Calculated properties

Crystal  Space group  Case  Method  Density of states within about 0.4 eV of the Fermi level [states/eV per atom]
NiP$_{2}$  No. 58  Pt substituting for Ni (Pt$_{\mathrm{Ni}}$), on 1 of 8 sublattice sites  DFT-r2SCAN  0.194
Sc$_{2}$Pt$_{5}$Ge  No. 55  -  DFT (LDA)  0.578